Calculated properties

ThS3 (P21/m) / r2SCAN+rVV10 shifted to the HSE06 gap / long-wavelength index of refraction: 2.43 / optical dielectric constant: 5.89 / RI at 589 nm: 2.55 / birefringence in the long-wavelength limit: 0.223 / double refraction for 589 nm light: 0.249 / constringence: 15
BaAuGa (P2_13) / DFT-r2SCAN / unscreened free-electron (Drude) plasma energy: 1.94 eV / lowest plasmon energy: 9.31 eV / quasi-static Q_LSPR (−ε_1/ε_2) at 633 nm: 0.05 / solar energy absorption of an opaque layer: 46 % / luminous transmittance of a 10 nm thick film: 30 % / average imaginary part of the interband relative permittivity (800–2500 nm): 29
CsRb2AcF6 (C2/m) / DFT-HSE06 / calculated electronic band gap: 7.17 eV
Pd2Ge (P4/nmm) / DFT-r2SCAN / L* (CIELAB colour): 79 / CIELAB a*: 5 / CIELAB b*: 6 / C* (CIELAB color): 7
LaTi4Se8 (R-3m) / DFT-r2SCAN / E_f: -1.51 eV/atom
SrCa2Al4 (Immm) / DFT-r2SCAN / electric field gradient V_zz at Sr: 1.14 ×10²¹ V/m² / asymmetry parameter η of the Sr EFG tensor: 0.72 / magnitude of the Sr quadrupole coupling constant: 8.42 MHz / highest ν_NQR(Sr): 1.34 MHz / electric field gradient V_zz at Ca: -0.95 ×10²¹ V/m² / asymmetry parameter η of the Ca EFG tensor: 0.78
YZrB4 (Immm) / DFT-r2SCAN / electric field gradient V_zz at B: 0.30 ×10²¹ V/m² / asymmetry parameter η of the B EFG tensor: 0.16 / magnitude of the B quadrupole coupling constant: 0.290 MHz / highest ν_NQR(B): 0.146 MHz
BaRhV2O8 (P-3) / DFT-r2SCAN / linear pressure coefficient of E_g: 29.5 meV/GPa / calculated change in band gap per unit volumetric strain: -1.06 eV / calculated derivative of the smallest direct gap with respect to ln V: -1.18 eV / fractional change in magnetic moment per fractional change in volume: 0.27 / hydrostatic bulk modulus: 35.8 GPa
Cd2(BO3)(OH)·H2O (P1) / DFT-r2SCAN / m*_DOS (electrons): 0.41 m_e / conduction-band effective DOS at 300 K: 6.6e+18 cm^-3 / gap to the next-higher conduction band: 4.13 eV / effective mass of a hole (m*_h): 3.2 m_e / hole DOS mass m_dh: 7.8 m_e / 300 K effective density of valence-band states N_V: 5.5e+20 cm^-3
SrHfZrIr2 (I-4m2) / DFT-r2SCAN / bulk modulus K: 119 GPa
Ca2Ag4InSn3 (P-4m2) / DFT-r2SCAN / first-neighbor distance r(Ag–Sn): 2.67 angstrom / first-neighbor distance r(Ag–In): 2.83 angstrom / first-neighbor distance r(Ca–Sn): 3.38 angstrom
Sn4GeSe6 (Cc) / r2SCAN+rVV10 / E_f: -0.32 eV/atom